Computed values

compound, symmetry, system, functional, result, observed
FeUN₂Br₂, Cmcm, -, r2SCAN+rVV10, density ρ 6.90 g/cm^3; energy relative to competing phases 181 meV/atom; cohesive energy of the solid 4.89 eV atom⁻¹; Fermi-level density of states 0.28 per eV per atom, -
Ca₂FeIrO₆, P2₁/c, -, r2SCAN+rVV10, max. atomic moment 3.75 μ_B; μ_0M 0.00 T; energy of the lowest non-ferromagnetic order relative to the ferromagnetic state -5 meV per magnetic atom, -
K₂P₄S₁₁, C2, -, r2SCAN+rVV10, E_f -0.55 eV atom⁻¹, -
AgAsSe₂, P2₁/c, -, DFT (r2SCAN), theoretical band gap 1.35 eV, "AgAsSe2 (rocksalt (B1), Fm-3m): band gap 0.9 eV"
Ti₄MoAl₃, I4/mmm, (114) surface, DFT (r2SCAN), surface energy 2.07 J/m2, -
disodium diselenide, P6̄2m, -, DFT (r2SCAN), cell volume per atom 25.9 Å³/atom, -
NaSi₂N₃, Cmc2₁, -, DFT (r2SCAN), magnetization M 0.00 μB/atom, -
Re₃Os₄Pd, P6̄m2, no spin, DFT (r2SCAN), E_f 0.00 eV atom⁻¹, -